α-Al2O3 [R-3c], Zn on Al's site next to interstitial H, net spin 1 μB at charge -1 and 0 μB at charge -2 by DFT (r2SCAN) (remark: one charge is never the lowest (negative U); the pair isn't bound at some charges) => mass-weighted displacement ΔQ between the charge states (-1/-2) 2.55 amu^½ Å, largest displacement of an atom between the charge states (-1/-2) 0.27 Å